First-principles data

| formula | symmetry | case | method | remark | result |
|---|---|---|---|---|---|
| rhombohedral Au3BaSi | R3m | - | DFT-PBEsol | - | electronic density of states near the Fermi level (within about 0.2 eV) 0.308 states/eV per atom; free-carrier plasma energy averaged over all directions 4.788 eV; unscreened plasma energy in the basal plane 4.663 eV; c-axis Drude plasma frequency 5.029 eV; directionally averaged resistivity–mean free path product 18.61 10⁻¹⁶ Ω m²; product of resistivity and electron mean free path in the ab plane 19.73 10⁻¹⁶ Ω m² |
| tetragonal MnBaAs | P4/nmm | lattice fixed to that of BaMnP | SevenNet-0 (machine-learned potential) | without LO-TO splitting | highest phonon wavenumber at q = 0 (without LO–TO splitting) 266 cm-1 |